[PBEsol] orthorhombic PdSi, (0 1 0)-oriented surface, t_film = 3.5 Å: ⟨dNN⟩ = 2.325 Å, z_max − z_min of the slab's atomic positions = 1.446 Å, shortest nearest-neighbor distance = 2.325 Å
[r2SCAN+rVV10] MnP-type NiSi (Pnma), Sb substituting for Si, 1 in 16: density of states within about 0.4 eV of the Fermi energy = 0.271 states/eV per atom
[HSE03] Sc2Ge2S5 (P-3m1), two-dimensional (2D) nanosheet, layer count 2: ionization energy = 6.15 eV
[PBEsol] cubic Ag2O (Pn-3m), F substituting for O, 1 in 8: unit-cell parameter a = 4.763 Å, average bond length at the dopant site (4 nearest neighbors) = 2.200 Å, relative change in volume per atom = 3.023 %
[HSE06@PBE] GeSiO4 (P21/c), (0 0 1)-oriented surface, t_film = 4.7 Å: calculated smallest valence-to-conduction band gap at the same k-point = 6.265 eV
[LDA] Al2NP (P3m1), (11-20)-oriented surface, t_film = 3.5 Å: conduction band minimum below the vacuum level = 3.24 eV
[PBE] GaS, Fe substituting for Ga in a sheet, 1 in 18 (remark: doubtful): conduction band minimum below the vacuum level = 5.54 eV
[PBE] Heusler TiCo2Mn (Fm-3m), (1 1 0)-oriented surface, t_film = 4.1 Å (remark: doubtful): electron work function = 4.28 eV
[r2SCAN] Ag3Cu3AlSn (Pm): density of states within about 0.4 eV of the Fermi energy = 0.268 states/eV per atom
[SevenNet-l3i5 (machine-learned potential)] Al7P4As3 (R3m): G_VRH = 36.55 GPa, Hill-averaged Young's modulus = 94.96 GPa, elastic stiffness constant C11 = 139.5 GPa, elastic stiffness constant C12 = 57.09 GPa, elastic stiffness constant C13 = 43.98 GPa, elastic stiffness constant C33 = 140.4 GPa
[HSE06@PBE] 3R-MoSe2 (R3m), sheet, 4 layers (remark: doubtful): ionization energy = 4.89 eV
[PBE+rVV10L] WMoO6 (P4cc), neutral vacant W site, 32 atoms per supercell, pure elements as reference (remark: doubtful: it includes the strain energy of another functional's geometry): formation enthalpy = 17.80 eV
[PBE0@PBE] Al2SeS (Pmn21), (1 0 0)-oriented surface, t_film = 9.4 Å: calculated band gap = 2.43 eV
[LDA] CsCl-type FeRh, (1 1 0)-oriented surface, t_film = 6.3 Å: density of states within about 0.2 eV of the Fermi energy = 1.142 states/eV per atom, spin polarisation near the Fermi level = -32.63 %, maximum spin magnetic moment on a single atom = 3.105 Bohr magnetons
[rSCAN] BaSi (Cmcm), (0 0 1)-oriented surface, t_film = 10.2 Å (remark: doubtful: it includes the strain energy of another functional's geometry): surface formation energy = 0.52 J/m2
[RPBE] Sc3AlN4 (Pm-3m): θD from elastic constants = 893.0 K